First-principles data

RbK2Au3P2 in R-3m by r²SCAN+rVV10 → ⟨V_Bader⟩(Rb) 29.0 Å³, ⟨V_Bader⟩(K) 20.9 Å³, ⟨V_Bader⟩(Au) 26.6 Å³, ⟨V_Bader⟩(P) 30.3 Å³
La5Mg4In4 in #87 by r²SCAN → ⟨V_Bader⟩(La) 29.7 Å³, ⟨V_Bader⟩(Mg) 12.0 Å³, ⟨V_Bader⟩(In) 47.9 Å³
Cs3NpF7 in #8 by r²SCAN+U → ⟨V_Bader⟩(Cs) 36.7 Å³, ⟨V_Bader⟩(Np) 16.4 Å³, ⟨V_Bader⟩(F) 17.3 Å³
barium zirconium selenide in #62 by r²SCAN+rVV10 → ⟨V_Bader⟩(Ba) 27.1 Å³, ⟨V_Bader⟩(Zr) 13.4 Å³, ⟨V_Bader⟩(Se) 33.4 Å³
Mg3Rh2Ga3 in #63 by r²SCAN → ⟨V_Bader⟩(Mg) 6.2 Å³, ⟨V_Bader⟩(Rh) 26.0 Å³, ⟨V_Bader⟩(Ga) 20.4 Å³
magnesium ditantalate in #150 by r²SCAN → ⟨V_Bader⟩(Mg) 4.5 Å³, ⟨V_Bader⟩(Ta) 9.1 Å³, ⟨V_Bader⟩(O) 12.7 Å³
NiGa2VO6 in #15 by r²SCAN+U → ⟨V_Bader⟩(Ni) 8.7 Å³, ⟨V_Bader⟩(Ga) 8.5 Å³, ⟨V_Bader⟩(V) 6.9 Å³, ⟨V_Bader⟩(O) 12.3 Å³
RbPuSn2F8 in #10 by r²SCAN+rVV10 → ⟨V_Bader⟩(Rb) 24.2 Å³, ⟨V_Bader⟩(Pu) 17.9 Å³, ⟨V_Bader⟩(Sn) 21.9 Å³, ⟨V_Bader⟩(F) 14.9 Å³
YBi3Te6 in #11 by r²SCAN+rVV10 → ⟨V_Bader⟩(Y) 17.0 Å³, ⟨V_Bader⟩(Bi) 27.5 Å³, ⟨V_Bader⟩(Te) 40.9 Å³
Zr2Ni2AlSb in I-42d by r²SCAN → ⟨V_Bader⟩(Zr) 15.0 Å³, ⟨V_Bader⟩(Ni) 20.6 Å³, ⟨V_Bader⟩(Al) 12.1 Å³, ⟨V_Bader⟩(Sb) 25.9 Å³
Ni2Ge in Pmmn by r²SCAN → ⟨V_Bader⟩(Ni) 11.1 Å³, ⟨V_Bader⟩(Ge) 13.1 Å³
Mg4Cu2Ga3 in #12 by r²SCAN → ⟨V_Bader⟩(Mg) 7.1 Å³, ⟨V_Bader⟩(Cu) 22.7 Å³, ⟨V_Bader⟩(Ga) 27.6 Å³
NaAgCl5 in #15 by r²SCAN+rVV10 → ⟨V_Bader⟩(Na) 9.4 Å³, ⟨V_Bader⟩(Ag) 20.1 Å³, ⟨V_Bader⟩(Cl) 30.3 Å³
NaNdGa4Se8 in #70 by r²SCAN+rVV10 → ⟨V_Bader⟩(Na) 10.2 Å³, ⟨V_Bader⟩(Nd) 20.5 Å³, ⟨V_Bader⟩(Ga) 14.0 Å³, ⟨V_Bader⟩(Se) 32.8 Å³
LaNi2Ge2 in #129 by r²SCAN → ⟨V_Bader⟩(La) 20.4 Å³, ⟨V_Bader⟩(Ni) 14.6 Å³, ⟨V_Bader⟩(Ge) 17.9 Å³
Ba2In7Ga in P-4m2 by r²SCAN → ⟨V_Bader⟩(Ba) 30.0 Å³, ⟨V_Bader⟩(In) 29.8 Å³, ⟨V_Bader⟩(Ga) 26.0 Å³
ZrPd4Zn2Ga in #123 by r²SCAN → ⟨V_Bader⟩(Zr) 12.8 Å³, ⟨V_Bader⟩(Pd) 18.0 Å³, ⟨V_Bader⟩(Zn) 12.3 Å³, ⟨V_Bader⟩(Ga) 12.5 Å³
Ca2Pd6Ge in R-3m by r²SCAN → ⟨V_Bader⟩(Ca) 12.9 Å³, ⟨V_Bader⟩(Pd) 20.2 Å³, ⟨V_Bader⟩(Ge) 14.5 Å³
LaPd9Bi2 in #123 by r²SCAN → ⟨V_Bader⟩(La) 17.9 Å³, ⟨V_Bader⟩(Pd) 17.3 Å³, ⟨V_Bader⟩(Bi) 19.0 Å³
In4SiS4 in Cc by r²SCAN+rVV10 → ⟨V_Bader⟩(In) 27.1 Å³, ⟨V_Bader⟩(Si) 5.7 Å³, ⟨V_Bader⟩(S) 28.6 Å³
Ba3Pd4Ag2 in #12 by r²SCAN → ⟨V_Bader⟩(Ba) 27.1 Å³, ⟨V_Bader⟩(Pd) 27.4 Å³, ⟨V_Bader⟩(Ag) 26.2 Å³
Na3ScNp2Se6 in #12 by r²SCAN+rVV10 → ⟨V_Bader⟩(Na) 9.5 Å³, ⟨V_Bader⟩(Sc) 11.2 Å³, ⟨V_Bader⟩(Np) 21.8 Å³, ⟨V_Bader⟩(Se) 36.7 Å³
Ba4SrAu3 in #9 by r²SCAN → ⟨V_Bader⟩(Ba) 39.7 Å³, ⟨V_Bader⟩(Sr) 40.6 Å³, ⟨V_Bader⟩(Au) 52.9 Å³
CdZnO2 in Cm by r²SCAN → ⟨V_Bader⟩(Cd) 15.1 Å³, ⟨V_Bader⟩(Zn) 10.8 Å³, ⟨V_Bader⟩(O) 13.1 Å³